DFT results

r2SCAN run on calcium palladium silicide CaPdSi2 (Immm) finished: ρλ along the worst axis = 49.7 ×10⁻¹⁶ Ω m²
r²SCAN+rVV10 run on strontium scandium bismuth phosphide Sr2Sc2Bi2P (I4/mmm) finished: ρλ along the worst axis = 121 ×10⁻¹⁶ Ω m²
r2SCAN run on lanthanum zirconium nickel boride LaZrNi8B2 (P6/mmm) finished: ρλ along the worst axis = 23.7 ×10⁻¹⁶ Ω m²
r2SCAN run on intermetallic Ba8PdAu2In (P2/m) finished: ρλ along the worst axis = 46.0 ×10⁻¹⁶ Ω m²
r2SCAN run on intermetallic Gd5Ru2 (C2/c) finished: ρλ along the worst axis = 39.4 ×10⁻¹⁶ Ω m², charge-current spin polarization Pj = 2 %
r2SCAN run on Y2Pt3Zn (P63/mmc) finished: ρλ along the worst axis = 23.1 ×10⁻¹⁶ Ω m²
r2SCAN run on intermetallic WCoPt (Imm2) finished: ρλ along the worst axis = 21.8 ×10⁻¹⁶ Ω m²
r2SCAN run on intermetallic Mn2CoPd (P4/mmm) finished: ρλ along the worst axis = 18.9 ×10⁻¹⁶ Ω m², charge-current spin polarization Pj = 42 %
r²SCAN+rVV10 run on TeSe (I4/mmm) finished: ρλ along the worst axis = 275 ×10⁻¹⁶ Ω m²
r2SCAN run on lanthanum ruthenium germanide LaRuGe3 (I4mm) finished: ρλ along the worst axis = 23.6 ×10⁻¹⁶ Ω m²
r²SCAN+rVV10 run on copper hafnium tin sulfide CuHfSnS3 (Pmma) finished: ρλ along the worst axis = 159 ×10⁻¹⁶ Ω m²
r2SCAN run on intermetallic La3Pd4Cu2 (C2/m) finished: ρλ along the worst axis = 35.8 ×10⁻¹⁶ Ω m²
r2SCAN run on intermetallic Pt2Ag4Au3 (C2/m) finished: ρλ along the worst axis = 14.5 ×10⁻¹⁶ Ω m²
r2SCAN run on V8CrMn2 (C2/m) finished: ρλ along the worst axis = 14.8 ×10⁻¹⁶ Ω m²
r2SCAN run on hafnium titanium tantalum boride HfTiTa2B4 (Pmm2) finished: ρλ along the worst axis = 29.6 ×10⁻¹⁶ Ω m²
r2SCAN run on hafnium nickel silicide Hf2NiSi3 (Fmmm) finished: ρλ along the worst axis = 48.8 ×10⁻¹⁶ Ω m²